{"formula": "trigonal GaAl2As3 (gallium aluminum arsenide)", "sg": "P3m1", "case": "neutral As monovacancy (next to 4 Al), 24-atom cell", "xc": "PBEsol+D3", "remark": "doubtful: the moment doesn't fit the electron count, so bands are partly filled on this k-mesh", "net spin magnetic moment per cell [μB]": 0.778, "highest spin moment of any atom [μB]": 0.148}